First-principles data

Task: estimate the DFT (r2SCAN) result for the N_O substitutional defect in an Pt(111)/amorphous HfO₂/Pt(111) metal-insulator-metal stack (interface 1, a-HfO₂ side, 8.9 Å from the electrode's surface plane, site bonded to 4 Hf, 9.9×10¹³ /cm²) (remark: one site in one model; includes a wider rearrangement of the stack; not checked against measurements).
Answer: formation energy with the electron reservoir at the electrode Fermi level and N₂ and O₂ molecules as the atomic reservoirs 4.63 eV